When silicon substituting for hafnium near the interface of amorphous HfO2 on amorphous In3GaZn2O8 (1.5 Å from interface 1 in a-HfO2, coordinated by 6 O) is calculated with HISS (remark: one site in one model; shallow levels aren't counted), the stable charge state q for any EF in the a-In3GaZn2O8 gap is 0.00 e.